| compound | space group | case | functional | barrier for electrons from silicon by HSE06 at the most stable face [eV] | barrier for holes from silicon by HSE06 at the most stable face [eV] | limiting barrier from silicon by HSE06 [eV] |
|---|---|---|---|---|---|---|
| orthorhombic GaVI2Cl(010) surface | Cmcm | against: Si | band alignment (HSE06, as a correction to r²SCAN+rVV10) | 1.98 | -0.37 | -0.37 |
| tetragonal SrCrF4(100) surface | I4/mcm | against: Si | band alignment (HSE06, as a correction to r²SCAN+rVV10) | 2.49 | 0.71 | 0.71 |